DFT results

GGA-PBEsol predicts that chalcopyrite MgGeAs2 has a cell volume per atom of 24.6 Å³/atom.